| Formula | Symmetry | Functional | Remark | ΔH_mix relative to BaLiBiTe3 (P21/m) and SrLiBiTe3 (P21/m) [meV per atom] |
|---|---|---|---|---|
| monoclinic Bi2Li2SrBaTe6 | Pm | LAK | doubtful: it includes the strain energy of another functional's geometry | 2.983 |